With RPBE//rev-vdW-DF2, we obtain for MoOF2 adsorbed on the Mo(321) surface (remark: the same calculation in rev-vdW-DF2 missed its lab check on binding energies; some starts fell apart, so it may be short-lived) a ΔG_ads (harmonic approximation, 200 °C, 10 Pa) of -2.46 eV, a ΔG_ads (harmonic approximation, 300 °C, 10 Pa) of -2.16 eV and a ΔG_ads (harmonic approximation, 400 °C, 10 Pa) of -1.86 eV.

Calculations on SiCl3I on Ni-terminated delta-Ni2Si(100) (axes b < a < c) with r2SCAN+rVV10//rev-vdW-DF2 (remark: the same calculation in rev-vdW-DF2 missed its lab check on binding energies) yield a ΔG_ads (harmonic approximation, 200 °C, 10 Pa) of -0.18 eV, a ΔG_ads (harmonic approximation, 300 °C, 10 Pa) of 0.08 eV and a ΔG_ads (harmonic approximation, 400 °C, 10 Pa) of 0.34 eV.